MgTaCo4Ga2 (P4/mmm) (+2.25% uniaxial strain along [110]) was studied in SevenNet-0 (machine-learned potential), where its energy relative to the unstrained cell equals 1.163 meV/atom and its uniaxial stress, positive in tension equals 1.242 GPa.
Within PET-OMat-S+D3(BJ) (machine-learned potential), HfTi$_{3}$O$_{8}$ (#8) (-2% (100) biaxial strain) is found to have an energy relative to the unstrained cell of 8.253 meV/atom and a mean in-plane stress, positive in tension of -5.386 GPa.
Hf$_{3}$ZrO$_{8}$ (#121) (+1% (001) biaxial strain) was studied in PET-OMAD-S (machine-learned potential), where its energy relative to the unstrained cell equals 3.749 meV/atom and its mean in-plane stress, positive in tension equals 5.441 GPa.
scheelite-type barium tungstate (uniaxial [001] strain of -1.2%) was studied in PET-OMAD-S (machine-learned potential), where its energy relative to the unstrained cell equals 0.434 meV/atom and its uniaxial stress, positive in tension equals -0.692 GPa.
Ca$_{2}$Al$_{3}$Ga$_{5}$ (#38) (+3% (010) biaxial strain) was studied in optPBE-vdW (remark: doubtful), where its energy relative to the unstrained cell equals 11.50 meV/atom.
Within PET-OMat-S (machine-learned potential), Co$_{2}$Pt$_{2}$NiAl (#12) (uniaxial [001] strain of +1.5%) is found to have an energy relative to the unstrained cell of 1.738 meV/atom and a uniaxial stress, positive in tension of 2.802 GPa.
famatinite-type Cu$_{3}$AsSe$_{4}$ (+1.5% (110) biaxial strain, out-of-plane dimension fixed) was studied in MACE-MPA-0 (machine-learned potential), where its energy relative to the unstrained cell equals 3.525 meV/atom and its mean in-plane stress, positive in tension equals 1.639 GPa.
Within DFT (LDA), RuCuAl4 (P4/mmm) (+2.25% biaxial strain in the (001) plane) (remark: doubtful) is found to have an energy relative to the unstrained cell of 7.708 meV/atom.